Calculated properties

compound; system; theory; remark; ⁷⁵As nuclear quadrupole coupling constant [MHz]
zinc-blende GaAs; sulfur-on-arsenic substitution neighboring a missing gallium atom, charge -1, spin 1/2, about Cs symmetry, nucleus: As with 4 Ga at 2.45 to 2.47 Å, 4.17 Å from the atom with the most spin, mean of 2 alike; r2SCAN on HSE06 geometries; rough, as it's sensitive to the k-mesh; 9.74